First-principles data

LDA run on Ge5Si in P31m (remark: doubtful: it includes the strain energy of another functional's geometry) finished: ΔE_f = 0.0 eV per atom
r2SCAN run on Cd2Zn4S3Se3 in Cm finished: ΔE_f = -0.8 eV per atom
LDA run on Pt5Ag in P4/mmm (remark: doubtful: it includes the strain energy of another functional's geometry) finished: ΔE_f = 0.0 eV per atom
r2SCAN+D3(BJ) run on CaPd2Sn in Pmmn finished: ΔE_f = -0.8 eV per atom
r2SCAN run on Cs2CaSe2 in Ibam finished: ΔE_f = -1.7 eV per atom
mBEEF run on URe2 in P6_3/mmc (remark: doubtful: it includes the strain energy of another functional's geometry) finished: ΔE_f = 0.1 eV per atom
optB88-vdW run on FeNiRh4S8 in F-43m finished: ΔE_f = -0.7 eV per atom
MACE-MPA-0+D3(BJ) (machine-learned potential) run on chalcopyrite AgAlSe2 in I-42d finished: ΔE_f = -0.6 eV per atom
rVV10 run on TiVPtSe6 in Cm, 2D sheet, 1 layer finished: ΔE_f = -0.5 eV per atom
rSCAN run on BaAl4O7 in Pmn21 (remark: doubtful: it includes the strain energy of another functional's geometry) finished: ΔE_f = -3.4 eV per atom
HSE06 run on Mg2Ag2In in P4/mbm (remark: doubtful: it includes the strain energy of another functional's geometry) finished: ΔE_f = -0.2 eV per atom
PET-MAD-S 1.6 (machine-learned potential) run on Ag3Hg2In3Te4Se4 in P2 finished: ΔE_f = -0.4 eV per atom
PET-OMat-S (machine-learned potential) run on LaPdGe2 in Cmcm finished: ΔE_f = -0.8 eV per atom
MACE-MPA-0 (machine-learned potential) run on Sr3La4O9 in R3 finished: ΔE_f = -3.2 eV per atom
r2SCAN run on MgGa2 in I4/mmm finished: ΔE_f = 0.0 eV per atom; vs lab value: MgGa2 (phase not stated): formation enthalpy = -34.2 kJ/mol (referred to solid Mg and solid Ga)
PET-OMat-S (machine-learned potential) run on Pb3SnSe2Te2 in Cm finished: ΔE_f = -0.5 eV per atom
r2SCAN run on YRu2GeSi in I4mm finished: ΔE_f = -0.9 eV per atom
optB88-vdW run on Sc3Hf2ZrN6 in C2/m (remark: doubtful: it includes the strain energy of another functional's geometry) finished: ΔE_f = -2.3 eV per atom
vdW-DF3-opt2 run on BaBi3 in Pm-3m (remark: doubtful: it includes the strain energy of another functional's geometry) finished: ΔE_f = -0.5 eV per atom
r2SCAN run on AgCuIn2Te4 in I-42m finished: ΔE_f = -0.4 eV per atom
AM05 run on K2O6ICl in Pm (remark: doubtful: it includes the strain energy of another functional's geometry) finished: ΔE_f = -0.8 eV per atom
PBEsol run on CsSrBi in P4/nmm finished: ΔE_f = -0.7 eV per atom
r2SCAN run on Zr3TiMo2N6 in C2/m finished: ΔE_f = -1.2 eV per atom
optB86b-vdW run on Ge2C3 in Cm (remark: doubtful: it includes the strain energy of another functional's geometry) finished: ΔE_f = 0.6 eV per atom
PBEsol run on Ti2Zn5Si in Pbam finished: ΔE_f = -0.4 eV per atom
PBEsol run on Cr8BC3 in C2 finished: ΔE_f = -0.1 eV per atom
MACE-MPA-0 (machine-learned potential) run on Nb4InC2Bi in P-6m2 finished: ΔE_f = -0.4 eV per atom
LDA run on ordered Ti0.25Hf0.75Se2 in P2/m (remark: doubtful: it includes the strain energy of another functional's geometry) finished: ΔE_f = -1.3 eV per atom
LDA run on Al2Ge2O7 in P2_1/c (remark: doubtful: it includes the strain energy of another functional's geometry) finished: ΔE_f = -2.6 eV per atom
PBEsol run on Ca4PBr5 in C2/m finished: ΔE_f = -2.0 eV per atom
r2SCAN run on Sr2RuCuO6 in R3 (remark: doubtful: the cell isn't fully relaxed) finished: ΔE_f = -1.9 eV per atom
r2SCAN+D3(BJ)+SOC run on AcFBrI in R3m finished: ΔE_f = -3.1 eV per atom